DD-r2SCAN run on monoclinic HfO2 (space group P2_1/c), oxygen vacancy defect (v_O), on the O site with 3 Hf neighbours at a mean 2.08 Å, net spin 0 μB at charge +2 and 1 μB at charge +1 finished: mass-weighted atomic displacement between the relaxed +2 and +1 charge states = 3.66 amu^½ Å, maximum ionic displacement between the +2 and +1 charge states = 0.22 Å